DFT results

amorphous HfO2 with 6.7 OH per nm², reaction HfCl4 → HfCl3* + Cl* at a full inhibitor layer of pinacolborane (bound by HBpin + H* → BC6H12O2* + H2; 3.3 per nm²), less one molecule per cell,, 1.19 nm² cell, gas at 10 Pa by transition-state theory on r2SCAN+rVV10 (remark: not checked against measurements; from a constrained structure, not a true saddle; one patch of a glass that a learned potential made; the product can fall back, so it assumes a further step that takes 1 s; the top may be a constrained point on the way into the layer; with estimated vibrations) => log10 of the net rate per site in s⁻¹, ignoring competing reactions (150 °C) 0.9, log10 of the net rate per site in s⁻¹, ignoring competing reactions (250 °C) -1.9, log10 of the net rate per site in s⁻¹, ignoring competing reactions (350 °C) -3.7